r2SCAN predicts that Nb at the Cu position in infinite-layer CaCuO2 (site fraction 1/8) (remark: doubtful) has an energy of substitution of -3.19 eV.

r2SCAN gives the neutral As vacancy (next to 3 Ir and 6 Zr) in ZrIrAs (P31m, No. 157) (27 atoms per supercell) a density of electronic states g(E) within roughly 0.4 eV on either side of the Fermi level of 0.537 states/eV per atom.

PBEsol predicts that Hf3ZnGa3 (C2/m, No. 12) has a min. optical phonon freq. at Γ (imag. as negative) of 53.02 cm-1.

HSE06 gives a (010) surface slab of In5P2Sb3 (thickness: approx. 9 Å, indexing: ordered cell, substitution: Al for outermost In) a work function Φ of 4.59 eV.

HSE06 gives SrRu2Ge2 (I4/mmm) a calculated electronic band gap of 0.00 eV.

HISS+SOC predicts that a (100) film of LaIrAl3 (about 9 Å thick, with Ga for the outermost Al) has a calculated electronic band gap of 0.00 eV.

PBEsol gives a neutral Fr vacancy in FrBe2BO3F2 (R32) (36-atom cell, from the pure elements) an E_f of 5.97 eV.

PET-OMat-S (machine-learned potential) predicts that the neutral C interstitial in ullmannite-type PdSbSe (24-atom simulation cell, with respect to the elemental phases) has an E_f of 3.84 eV.

r²SCAN+D3(BJ) gives a 2D sheet of gallium monochloride (C2/m, No. 12) (4-layer) a cleavage energy of 0.21 J m⁻².

HSE06 predicts that Ca2ZrSnN4 (P2/m) has a calculated maximum gap around the Fermi energy of 2.145 eV and a calculated E_gap (HOMO-LUMO) of 2.145 eV.

r2SCAN predicts that Zr substituting for Sc (14-fold site) in Sc4PtCu2Ga (R-3m) (1 in 16) has an energy of substitution of 0.51 eV.

SevenNet-0 (machine-learned potential) predicts that Sr3LaNi8 (R3m, No. 160) has a formation enthalpy of -0.08 eV atom⁻¹.

PBEsol predicts that a neutral Si-on-Cu antisite defect in Sr2Ir2CuSi3 (Amm2, No. 38) (32-atom simulation cell, with respect to the elemental phases) has an E_f of -0.49 eV.

r2SCAN gives a (10-10) surface slab of ScPtSn (t ≈ 8 Å, outermost Pt atoms replaced with Cu) a density of electronic states g(E) within roughly 0.2 eV on either side of the Fermi level of 0.874 states/eV per atom.

HSE12+SOC gives Zn4SSe3 (Cm, No. 8) a calculated maximum gap around the Fermi energy of 2.671 eV and a calculated E_gap (HOMO-LUMO) of 2.671 eV.

PBEsol predicts that the neutral Zn vacancy (14-fold site) in Pd4Zn2GaSn (P4/mmm, No. 123) (32-atom simulation cell, with respect to the elemental phases) has an E_f of 0.72 eV.